Crystal; Space group; System; Theory; Remark; Magnetic moment per atom [Bohr magnetons per atom]; lab value
NdPt₂; Fd3̄m; -; MS-B86bl; -; 1.12; saturation moment per atom 0.703 μB
HfPd₂Mn; I4/mmm; -; PBEsol+SOC; -; 0.90; -
Fe2Zn2Ge; P-3m1; -; AM05; -; 0.79; -
NbRuCo₂; P4/mmm; with the lattice vectors of VRuCo₂; r²SCAN; -; 0.00; -
FeCo2Mg4; I4/mmm; -; r²SCAN; doubtful: it relaxed to a cell whose proportions differ from the given one's by over 8%; 0.83; -
MnFe2Co3; P4/mmm; -2.4% biaxial strain in the (110) plane; HSE; -; 2.35; -
ilmenite CoVO₃; R3̄; -; r²SCAN+rVV10; -; 0.80; -
ordered GdAs₀.₂Sb₀.₈; I4/mmm; with the lattice vectors of Y₅AsSb₄; GGA-PBEsol; -; 3.49; -
Pt₃Ni₂Au; P4/mmm; external pressure of 2.5 GPa; LDA; -; 0.24; -
LaTi2In3; P4/mmm; -; rMS-RPBEl; -; 0.30; -
Sr₂Mn₂OTe₂F₂; I4/mmm; -; r²SCAN+rVV10; -; 0.00; -
GdFe₂Si₂; I4/mmm; -; HSE; doubtful; 1.26; -
MgFeF₆; R3̄; (0001) biaxial strain, ε = +1.6%; OFR2; -; 0.50; -
Gd₃AlC; Pm3̄m; (001) biaxial strain, ε = -3.6%; PBEsol+U; -; 4.27; -
Co₄Ni; Immm; -; r²SCAN+rVV10; -; 1.61; -
NiSb₂; Fm3̄m; with the lattice vectors of PtSb₂; WC; -; 0.00; -
Y₃Co₂Ga; P4/mmm; (001) biaxial strain, ε = -1.5%; LDA; doubtful; 0.13; -
VPtSi; P63/mmc; -; HSE; -; 0.85; -
VFeF₆; R3̄; -; optB88-vdW; -; 0.38; -
V₃Ag; Pm3̄n; -; r²SCAN; -; 0.51; -
FeAuF₆; R3̄; -; LDA+U; -; 0.38; -
Ti₂Ru; P3̄m1; -; PBEsol+SOC; -; 0.29; -
1T-VSe₂; P3̄m1; -; rVV10; -; 0.25; -
CrSe2; R-3m; -; HSE; -; 0.79; -
L12-ordered Pt₃Ni; -; +2.25% [110]/[001] shear strain; optB88-vdW; -; 0.31; -
FeNi₂Ge; Fm3̄m; -; GGA-PBEsol; -; 0.79; -
CoPt₈; I4/mmm; (001) biaxial strain, ε = +1.5%; r²SCAN+rVV10; -; 0.46; -
CrF₃; R3̄c; -; r²SCAN; -; 0.75; -
RbRhF6; R-3m; -; HSEsol; -; 0.25; -
ScTiAg₄; P4/mmm; -; r²SCAN; -; 0.13; -
YNi₂Al₃; P6/mmm; with the lattice vectors of YPd₂Al₃; TPSS; -; 0.00; -
Hf₂VTiN₄; Pmm2; with the lattice vectors of Hf₂ZrTiN₄; r²SCAN; -; 0.22; -